Crystal	Space group	System	Method	Work function [eV]
PdNiGeSi	P2<sub>1</sub>/m	(010) surface, 5.1 Å thick film	DFT-PBE	4.5